1. rhombohedral Ga5InSb6 in No. 146: SevenNet-0 (machine-learned potential) lowest optical phonon frequency at Γ (imaginary shown as negative) 44.01 1/cm
2. Cd4Hg2S5Te in P3m1: DFT-PBE lowest optical phonon frequency at Γ (imaginary shown as negative) 15.59 1/cm
3. CaZn2As2 in P-3m1: PET-MAD-S 1.6 (machine-learned potential) lowest optical phonon frequency at Γ (imaginary shown as negative) 70.99 1/cm
4. orthorhombic O6Pb2SnZr in No. 38: DFT-PBEsol lowest optical phonon frequency at Γ (imaginary shown as negative) -63.79 1/cm
5. orthorhombic Bi2La in No. 65: PBE+D3(BJ) lowest optical phonon frequency at Γ (imaginary shown as negative) 29.53 1/cm
6. InGa3O6 in R3, +2.4% uniaxial strain along [0001], other dimensions held: PET-OMAD-S (machine-learned potential) lowest optical phonon frequency at Γ (imaginary shown as negative) 128.4 1/cm
7. orthorhombic GeSi in No. 51, (100) in-plane biaxial strain of +1.2%: WC lowest optical phonon frequency at Γ (imaginary shown as negative) 92.78 1/cm
8. L10 CuNi in No. 123: DFT (r2SCAN) lowest optical phonon frequency at Γ (imaginary shown as negative) 197.5 1/cm
9. orthorhombic HfN5V4 in No. 71: MACE-MPA-0 (machine-learned potential) lowest optical phonon frequency at Γ (imaginary shown as negative) -98.23 1/cm
10. rhombohedral HgMgTe2 in No. 160: DFT (r2SCAN) lowest optical phonon frequency at Γ (imaginary shown as negative) 28.06 1/cm
11. wurtzite zinc sulfide in No. 186: PBE+D3(BJ) lowest optical phonon frequency at Γ (imaginary shown as negative) 78.22 1/cm
12. hexagonal GaAs (gallium arsenide) in No. 194: DFT (LDA) lowest optical phonon frequency at Γ (imaginary shown as negative) -129.7 1/cm